Computed values

[PBE0@PBE] CaMg2Sb2 [P-3m1]: calculated band gap Eg = 2.0 eV
[PBEsol] antifluorite Mg2Sn [No. 225], on the lattice of Mg2Pb: min. optical phonon freq. at Γ (imag. as negative) = 178.3 cm^-1
[SCAN] SnSiO4 [No. 216] (remark: doubtful): harmonic mean of the directional hole effective masses = 2.580 m_e
[PBE+D3(BJ)] WMo2ReS8 [Imm2], +2.4% biaxial strain in the (010) plane: volume = 18 A^3/atom
[GFN1-xTB (tight binding)] Al4NP2As [No. 160]: min. optical phonon freq. at Γ (imag. as negative) = 45.41 cm^-1
[PBE] Sn3Ge2SiN8 [No. 6], +0.75% uniaxial strain along [100] (remark: doubtful): harmonic mean of the directional hole effective masses = 1.693 m_e
[MACE-MPA-0 (machine-learned potential)] NiCuAl2 [No. 123]: modulus of rigidity (Hill average) = 50.84 GPa, polycrystalline Young's modulus (Hill) = 136.8 GPa, second-order elastic constant C11 = 182.0 GPa, second-order elastic constant C12 = 128.6 GPa, second-order elastic constant C13 = 136.2 GPa, second-order elastic constant C33 = 162.5 GPa
[MACE-MPA-0 (machine-learned potential)] HgZnTe2 [No. 160]: E_form = -0.3 eV atom⁻¹